Computed values

With r²SCAN+rVV10, we obtain for Ca3Ac2UAs6 (C2/m) a V_zz at the Ac nucleus of 8.38 ×10²¹ V/m² and an actinium electric field gradient (EFG) asymmetry parameter of 0.09.

With r²SCAN+rVV10, we obtain for tetragonal Rb2KSbS4 (I-42m) a V_zz at the S nucleus of 20.2 ×10²¹ V/m², a sulfur electric field gradient (EFG) asymmetry parameter of 0.01, an abs(C_Q) for S of 33.9 MHz and a highest nuclear quadrupole resonance frequency of sulfur of 16.9 MHz.

With r²SCAN+rVV10, we obtain for triclinic C22H18CdN8O8 (P-1) a V_zz at the Cd nucleus of 9.54 ×10²¹ V/m² and a cadmium electric field gradient (EFG) asymmetry parameter of 0.24.

With r²SCAN, we obtain for orthorhombic Hf2Pd8P (Immm) a V_zz at the Hf nucleus of -14.3 ×10²¹ V/m², a hafnium electric field gradient (EFG) asymmetry parameter of 0.45, an abs(C_Q) for Hf of 1167 MHz, a highest nuclear quadrupole resonance frequency of hafnium of 245 MHz, a V_zz at the P nucleus of 5.38 ×10²¹ V/m² and a phosphorus electric field gradient (EFG) asymmetry parameter of 0.51.

With r²SCAN, we obtain for cubic SrRh4Sb12 (Im-3) a V_zz at the Sr nucleus of 0.00 ×10²¹ V/m², a V_zz at the Rh nucleus of -1.22 ×10²¹ V/m², a rhodium electric field gradient (EFG) asymmetry parameter of 0.00, a V_zz at the Sb nucleus of -13.3 ×10²¹ V/m², an antimony electric field gradient (EFG) asymmetry parameter of 0.44 and an abs(C_Q) for Sb of 175 MHz.

With r²SCAN, we obtain for Co5Rh (Amm2) a V_zz at the Rh nucleus of 1.97 ×10²¹ V/m² and a rhodium electric field gradient (EFG) asymmetry parameter of 0.20.

With r²SCAN, we obtain for tetragonal Mg3In (I4/mmm) a V_zz at the In nucleus of 3.51 ×10²¹ V/m², an indium electric field gradient (EFG) asymmetry parameter of 0.00, an abs(C_Q) for In of 65.5 MHz and a highest nuclear quadrupole resonance frequency of indium of 10.9 MHz.

Calculations on orthorhombic RbCuHfTe2Se (Cmcm) with r²SCAN+rVV10 yield a V_zz at the Rb nucleus of 3.13 ×10²¹ V/m², a rubidium electric field gradient (EFG) asymmetry parameter of 0.06, an abs(C_Q) for Rb of 10.1 MHz, a highest nuclear quadrupole resonance frequency of rubidium of 5.05 MHz, a V_zz at the Cu nucleus of 1.95 ×10²¹ V/m² and a copper electric field gradient (EFG) asymmetry parameter of 0.55.